Simulation summary

Crystal, Case, Theory, Remark, Result
InGaZnO4 glass, "reaction In-O + H2O → In-OH + H-O of one molecule with one In-O bond, arithmetic mean across 3 typical bonds", r2SCAN+rVV10, "barely checked against measurements; a learned potential made the glass; probably about 0.2 eV too low, to judge by coupled cluster on molecules; the search is unsure in glasses with a metal; at some sites the attacked bond doesn't fully break; a higher saddle may lie on the way; at some sites a higher saddle may lie on the way", transition-state energy (relative to the free gas and the empty glass) 1.13 eV
amorphous Al2O3 with 7.2 OH per nm², "reaction O-H* + Hf(NMe2)4 → O-Hf(NMe2)3* + HNMe2 (Hf(NMe2)4 = tetrakis(dimethylamido)hafnium) at a full inhibitor layer of aniline (bound by aniline + OH* → C6H6N* + H2O; 4.5 per nm²), 1.11 nm² cell", optB88-vdW//r2SCAN+rVV10, "not checked against measurements; from a constrained structure, not a true saddle; one patch of a glass that a learned potential made; the slab has a lower form", transition-state energy (relative to the separated reactants) 9.47 eV; activation barrier (from the adsorbed state) 10.42 eV
amorphous SiO2 with 4.1 OH per nm², "reaction O-H* + ZnEt2 → O-ZnEt* + C2H6 (ZnEt2 = diethylzinc) at a full inhibitor layer of (dimethylamino)trimethylsilane (bound by SiMe3(NMe2) + H* → SiC3H9* + C2H7N; 2.8 per nm²), less one molecule per cell,, 1.45 nm² cell", ωB97M-V//r2SCAN+rVV10, not checked against measurements; one patch of a glass that a learned potential made; the slab has a lower form, transition-state energy (relative to the separated reactants) 0.28 eV; activation barrier (from the adsorbed state) 1.11 eV; reaction energy (from the separated reactants to the adsorbed products) -1.70 eV; reaction energy (from the separated reactants to the separated products) -1.34 eV
a-Si3N4 surface bearing 4.3 NH2 groups and 4.3 NH groups per nm², "reaction N-H* + MoO2Cl2 → N-MoO2Cl* + HCl at a full inhibitor layer of butyltrihydroxysilane (bound by Si(nBu)(OH)3 + NH2* → SiC4H11O3* + NH3; 3.4 per nm²), 1.16 nm² supercell", ωB97M-V//r2SCAN+rVV10, not checked against measurements; an unconfirmed saddle; its edge-sharing tetrahedra may be unusually reactive; one patch of a glass that a learned potential made; the slab has a lower form, transition-state energy (relative to the separated reactants) 1.61 eV; activation barrier (from the adsorbed state) 2.30 eV
Si32P4O74 supercell representing PSG with Si/P = 8, "reaction Si-O + H2O → Si-OH + H-O of one molecule with one Si-O bond, single typical site: bond length 1.62 Å, Si under attack with 4 O neighbors, departing O with 2 Si neighbors and a bond angle of 137°", rev-vdW-DF2 on r2SCAN+rVV10 geometries, "barely checked against measurements; the glass is a bond-switching model; probably about 0.2 eV too low, to judge by coupled cluster on molecules; includes a lasting rearrangement of the glass", transition-state energy (relative to the free gas and the empty glass) 1.36 eV
amorphous HfO2 surface with an OH density of 6.7 nm⁻², "reaction O-H* + Hf(NEtMe)4 → O-Hf(NEtMe)3* + HNEtMe (Hf(NEtMe)4 = tetrakis(ethylmethylamido)hafnium) at a full inhibitor layer of trimethoxy(propyl)silane (bound by Si(nPr)(OMe)3 + H* → SiC5H13O2* + CH4O; 2.5 per nm²), 1.19 nm² supercell", ωB97M-V//r2SCAN+rVV10, "not checked against measurements; from a constrained structure, not a true saddle; one patch of a glass that a learned potential made", "transition-state energy (relative to the separated reactants) 2.68 eV; activation barrier (from the adsorbed state) 3.53 eV; shift of the transition-state energy by the inhibitor (inhibited less uninhibited surface, each at its best site) 4.93 eV"
"monoclinic ZrO2(-111), hydroxylated (4.5 bridging OH per nm²)", "reaction O-H* + Hf(NMe2)4 → O-Hf(NMe2)3* + HNMe2 (Hf(NMe2)4 = tetrakis(dimethylamido)hafnium) at a full inhibitor layer of trimethoxy(propyl)silane (bound by Si(nPr)(OMe)3 + H* → SiC5H13O2* + CH4O; 2.3 per nm²), 1.33 nm² supercell", ωB97M-V//r2SCAN+rVV10, "not checked against measurements; from a constrained structure, not a true saddle", "transition-state energy (relative to the separated reactants) 2.96 eV; activation barrier (from the adsorbed state) 3.70 eV; shift of the transition-state energy by the inhibitor (inhibited less uninhibited surface, each at its best site) 5.59 eV"
"Mo (110), bare", "reaction MoOCl4 → MoCl4* + O* at a full inhibitor layer of butanethiol (bound by BuSH → C4H9S* + ½ H2; 5.9 per nm²), 1.54 nm² supercell", rev-vdW-DF2//r2SCAN+rVV10, "not checked against measurements; the inhibitors move aside, over an unknown barrier; the top may be a constrained point on the way into the layer", "transition-state energy (relative to the separated reactants) -0.24 eV; shift of the transition-state energy by the inhibitor (inhibited less uninhibited surface, each at its best site) 5.42 eV"
F-doped silicon oxide (SiOF) with 7 at.% F (amorphous Si36F8O68 model), "reaction Si-F + HCl → Si-Cl + HF of one molecule with one Si-F bond, scissile bond 1.58 Å, one site picked for a low-lying TS, Si reaction center bound to F (1.58 Å), O (1.60 Å), O (1.61 Å) and O (1.61 Å), departing F bound to 1 Si", r2SCAN on r2SCAN+rVV10 geometries, "barely checked against measurements; the glass is a bond-switching model; probably about 0.2 eV too low, to judge by coupled cluster on molecules", transition-state energy (relative to the free gas and the empty glass) 1.67 eV; activation barrier (from the molecule's lowest state beside the bond) 1.65 eV
bare W(110), "reaction Mo(cht)(CO)3 → Mo(cht)(CO)2* + CO* (Mo(cht)(CO)3 = tricarbonyl(cycloheptatriene)molybdenum) at a full inhibitor layer of 3-hexyne (bound by hexyne → C6H9* + ½ H2; 3.4 per nm²), less one molecule per cell,, 1.48 nm² cell", optB88-vdW//r2SCAN+rVV10, "not checked against measurements; from a constrained structure, not a true saddle; the top may be a constrained point on the way into the layer", "transition-state energy (relative to the separated reactants) -0.20 eV; shift of the transition-state energy by the inhibitor (inhibited less uninhibited surface, each at its best site) 4.62 eV"
"Co (0001), bare", "reaction Hf(NMe2)4 → Hf(NMe2)3* + NMe2* (Hf(NMe2)4 = tetrakis(dimethylamido)hafnium) at a full inhibitor layer of acetylacetone (enol) (bound by Hacac → C5H7O2* + ½ H2; 2.7 per nm²), less one molecule per cell,, 1.47 nm² supercell", optB88-vdW//r2SCAN+rVV10, "not checked against measurements; an unconfirmed saddle; the inhibitors move aside, over an unknown barrier", transition-state energy (relative to the separated reactants) -0.63 eV; activation barrier (from the adsorbed state) 0.09 eV
clean TiN(100), "reaction MoO2Cl2 → MoO2Cl2* (between the inhibitors) at a full inhibitor layer of acetylacetone (enol) (bound by Hacac → C5H7O2* + ½ H2; 3.4 per nm²), less one molecule per cell,, 1.78 nm² supercell", r2SCAN+rVV10, not checked against measurements; the top may be a constrained point on the way into the layer, transition-state energy (relative to the separated reactants) -1.09 eV
"Si0.5Ge0.5(100)-(2×1), with one H on each dimer atom", "reaction GeH4 → GeH3* + H* (opening one of the surface's Si-Ge bonds), 1.22 nm² cell", HSE06-D3(BJ)//r2SCAN+rVV10 with a ωB97M-V cluster correction, r2SCAN+rVV10 missed its lab check on barriers; one random arrangement of the alloy, transition-state energy (relative to the separated reactants) 1.89 eV
clean Al0.5Ga0.5N(10-10), "reaction NH3(g) → NH2* + H* (dissociative adsorption; NH2 goes to the Ga atom and H to the N atom) at two bonded surface atoms (bare Ga and bare N), 1.27 nm² cell", rev-vdW-DF2//r2SCAN+rVV10, r2SCAN+rVV10 missed its lab check on barriers; one random arrangement of the alloy, transition-state energy (relative to the separated reactants) -0.69 eV; reverse barrier 1.19 eV
a-SiCN:H with 21 at.% H (modeled as Si46N32C26H28), "reaction Si-C + HF → Si-F + H-C of one molecule with one Si-C bond, lowest value found among bonds of this type", r2SCAN+rVV10, "barely checked against measurements; the glass is a bond-switching model; this glass's gap and easiest reactions may be those of defects; probably about 0.2 eV too low, to judge by coupled cluster on molecules", transition-state energy (relative to the free gas and the empty glass) 0.16 eV
p-OSG (SiCOH) with 2 CH3 per 3 Si (cell composition Si27C18O45H54), "reaction Si-CH3 + HCl → Si-Cl + CH4 of one molecule with one Si-CH3 bond, attack at the Si of one SiO3C1 unit, 1.84 Å bond taken as typical, leaving C attached to 3 H and 1 Si at 111°, 111° and 112° to this bond", r2SCAN+rVV10, "barely checked against measurements; the glass is a bond-switching model; probably about 0.2 eV too low, to judge by coupled cluster on molecules", transition-state energy (relative to the free gas and the empty glass) 1.66 eV; activation barrier (from the molecule's lowest state beside the bond) 1.99 eV
bare Cu(111), "reaction Hf(MeCp)2Me(OMe) → Hf(MeCp)2(OMe)* + Me* (Hf(MeCp)2Me(OMe) = methoxo(methyl)bis(methylcyclopentadienyl)hafnium) at a full inhibitor layer of acetic acid (bound by AcOH → C2H3O2* + ½ H2; 6.7 per nm²), 1.48 nm² cell", rev-vdW-DF2//r2SCAN+rVV10, "not checked against measurements; a higher saddle may lie on the way; a lower path may exist; an unconfirmed saddle; its electronic state is in doubt; the inhibitors move aside, over an unknown barrier", "transition-state energy (relative to the separated reactants) 2.37 eV; activation barrier (from the adsorbed state) 2.89 eV; shift of the transition-state energy by the inhibitor (inhibited less uninhibited surface, each at its best site) 2.66 eV"
hydroxylated wurtzite ZnO(0001) with 5.6 bridging OH/nm², "reaction O-H* + WF6 → O-WF5* + HF (first ligand exchange), 1.08 nm² surface cell", RPBE//r2SCAN+rVV10, r2SCAN+rVV10 missed its lab check on barriers; a higher saddle may lie on the way; the polar slab has an unscreened field, transition-state energy (relative to the separated reactants) 0.31 eV; reverse barrier (from the adsorbed products) 1.13 eV
"Cu2O(100) surface bearing 5.6 bridging OH groups per nm², representing the native oxide of copper", "reaction O-H* + Hf(NMe2)4 → O-Hf(NMe2)3* + HNMe2 (Hf(NMe2)4 = tetrakis(dimethylamido)hafnium) at a full inhibitor layer of bis(dimethylamino)dimethylsilane (bound by SiMe2(NMe2)2 + H* → SiC4H12N* + C2H7N; 1.4 per nm²), 1.43 nm² supercell", r2SCAN+rVV10, not checked against measurements; an unconfirmed saddle, transition-state energy (relative to the separated reactants) -0.64 eV; activation barrier (from the adsorbed state) 0.39 eV
amorphous hydrogenated silicon carbide (a-SiC:H) containing 42 at.% hydrogen (Si40C44H60 model), "reaction Si-Si + H2 → Si-H + H-Si of one molecule with one Si-Si bond, single site chosen for a low-energy TS: bond length 2.4 Å, Si under attack bound to 3 C and 1 Si, departing Si bound to 3 C and 1 Si with angles of 96°, 101° and 118° to that bond", PBE0-D3(BJ) on r2SCAN+rVV10 geometries, "barely checked against measurements; the glass is a bond-switching model; other bonds change too; probably about 0.2 eV too low, to judge by coupled cluster on molecules; the highest of 2 saddles", transition-state energy (relative to the free gas and the empty glass) 1.93 eV; activation barrier (from the molecule's lowest state beside the bond) 2.06 eV
bare Ru(0001), "reaction [C4H7O]* + Hf(OtBu)4 → OtBu* + [C4H7O]Hf(OtBu)3* (Hf(OtBu)4 = tetrakis(tert-butoxo)hafnium) at a full inhibitor layer of butanal (bound by butanal → C4H7O* + ½ H2; 3.8 per nm²), 1.57 nm² cell", optB88-vdW//r2SCAN+rVV10, "not checked against measurements; from a constrained structure, not a true saddle", transition-state energy (relative to the separated reactants) 2.21 eV; activation barrier (from the adsorbed state) 3.59 eV
Si4O5N2 glass, "reaction Si-N + H2O → Si-OH + H-N of one molecule with one Si-N bond, single bond of length 1.75 Å chosen for a low saddle-point energy, nearest neighbours 2 O and 2 N for the attacked Si and 3 Si for the leaving N, angles to the bond at the latter 115° and 129°", rev-vdW-DF2 on r2SCAN+rVV10 geometries, "barely checked against measurements; a learned potential made the glass; probably about 0.2 eV too low, to judge by coupled cluster on molecules; the attacked bond doesn't fully break", transition-state energy (relative to the free gas and the empty glass) 0.03 eV; activation barrier (from the molecule's lowest state beside the bond) 0.62 eV
"Cl-terminated Si(100)-(2×1), one Cl per surface dimer atom", "reaction Cl* + Si2H6 → SiH3* + SiH3Cl, 1.18 nm² supercell", optB88-vdW//r2SCAN+rVV10, r2SCAN+rVV10 missed its lab check on barriers; a higher saddle may lie on the way; the saddle covers only part of the step, transition-state energy (relative to the separated reactants) 1.99 eV
GeS2 glass, "reaction Ge-S + H2O → Ge-OH + H-S of one molecule with one Ge-S bond, lowest value found among bonds of this type", rev-vdW-DF2 on r2SCAN+rVV10 geometries, "barely checked against measurements; a learned potential made the glass; probably about 0.2 eV too low, to judge by coupled cluster on molecules; the attacked bond doesn't fully break", transition-state energy (relative to the free gas and the empty glass) -0.17 eV